formula  case  functional  Ta–N distance to coordinated ammonia [Å]  d(Ta–O_oxo) [Å]  minimum Ta–OH bond distance [Å]  longest Ta–OH bond [Å]  Ta–O(water) bond distance [Å]
[TaO(NH3)(OH)3(H2O)] in aqueous solution  singlet with a distorted octahedral ligand arrangement  B3LYP-D4/C-PCM with no outer waters  2.320  1.770  1.978  1.994  2.418